RPBE+D3(BJ) predicts that the (110) CsCl-type caesium iodide surface in Pm-3m (19.1 Å film) has an electron affinity of 1.19 eV. When CsI (Pm-3m) is measured, the electron affinity is 0.1 eV.